Simulation summary

A W atom (in Cl3W; bonded to 3 Cl, and to 4 Rh of the surface) of the adsorbed product of the step WCl4* → WCl3* + Cl* (earlier: WCl5 dissociates at its bond to Cl) on bare Rh(111) (coverage 1.01 per nm²) was studied in r2SCAN ΔSCF on r2SCAN+rVV10 geometries (remark: not checked against measurements; the product may have lower forms; less sure for a transition metal in a compound), where its EB(W 4f7/2) + Φ(adsorbate-free surface) − EB(W 4f7/2 of W bonded to 6 F in gas-phase WF6) equals -8.32 eV, its tungsten 4f7/2 chemical shift (initial-state part, relative to tungsten bonded to 6 F in WF6 vapour, after adding the work function of the surface without adsorbates) equals -3.92 eV and its final-state (FS) term of the W 4f7/2 CLS (ref. W bound to 6 F in WF6 gas, adsorbate-free surface WF added) equals -4.40 eV.
Within r2SCAN ΔSCF on r2SCAN+rVV10 geometries, a W atom (in F4H3N2W; bonded to 4 F and 2 N, and to O of the surface) of the adsorbed product of the step O-WF5* + N2H4 → O-WF4(NHNH2)* + HF (earlier: WF6 binds at O-H and loses F as HF) on α-cristobalite SiO2(101) slab with single (Q3) silanols at a coverage of 4.9 nm⁻² (coverage 0.61 per nm²) (remark: not checked against measurements; the product may have lower forms; less sure, as electrons probably drifted into a level that the hole pulls down; less sure for a transition metal in a compound) is found to have a ΔBE(W 4f7/2) vs. gas-phase WF6 (reference W bonded to 6 F) of -3.35 eV and a final-state component ΔE_final of the W 4f7/2 shift from W bonded to 6 F in WF6 gas of -1.48 eV.
Within PBEsol ΔSCF on r2SCAN+rVV10 geometries, a W atom (in F3W; bonded to 3 F, and to 3 N of the surface) of the adsorbed product of the step WF5* → WF4* + F* (earlier: WF6 dissociates at its bond to F) on bare (0001) β-Si3N4 (coverage 0.67 per nm²) (remark: not checked against measurements; the surface is metastable, as it has a lower form; the product may have lower forms; less sure, as electrons probably drifted into a level that the hole pulls down; less sure for a transition metal in a compound) is found to have a ΔBE(W 4f7/2) vs. gas-phase WF6 (reference W bonded to 6 F) of -4.73 eV.